First-principles data

* low-density amorphous structure of InGaZnO4 at 5.24 grams per cubic centimetre, O atom (bonded to 2 In and 2 Zn; 3.60 Å from the defect) at an O vacancy holding two H (charge 0; as two H on metals; the missing O was bonded to 2 Ga and 1 Zn; nearest metals Zn at 1.7 Å, Ga at 2.0 Å, Ga at 2.7 Å, Zn at 2.8 Å and Zn at 3.5 Å): LAK on r2SCAN geometries (remark: such values missed their lab check; a learned potential made the glass; includes a lasting rearrangement of the glass; the sign means little, as η is near 1) ¹⁷O quadrupolar coupling constant C_Q -2.16 MHz